Within r2SCAN, Cu5 Sn1 in R32 is found to have a formation enthalpy of 0.05 eV atom⁻¹.
Sc2TiN in Immm (on the lattice of Sc2ZrN) was studied in HSE06, where its lowest ω_opt(Γ) (< 0 if imaginary) equals 139.8 1/cm.
Within OFR2, CdHf3N4 in Pm-3m is found to have a formation enthalpy of -1.42 eV atom⁻¹.
Within r2SCAN, Ba3 Bi2 In2 S10 Sr1 in Cm is found to have a static dielectric constant ε0 of 30.6.
C1 Hf3 N3 Ti1 in P3m1 was studied in AM05, where its density of states N(E) averaged over approximately EF ± 0.2 eV equals 0.277 states/eV per atom.
GaNbO₄ (gallium orthoniobate) in C2/m was studied in r2SCAN+rVV10, where its computed E_gap equals 4.05 eV.
Within rVV10, Br1 Ga1 I2 in P1̄ (remark: without LO-TO splitting) is found to have an ω_max(Γ) of 271 1/cm.
Within PBEsol on HSE06 bands with spin–orbit coupling, Ge1 Pt1 Zr1 in F4̄3m (at 1.5 GPa) is found to have an electron mobility averaged over all directions at 300 K of 66.94 cm2/V·s and a μp at 300 K (isotropic average) of 183.5 cm2/V·s.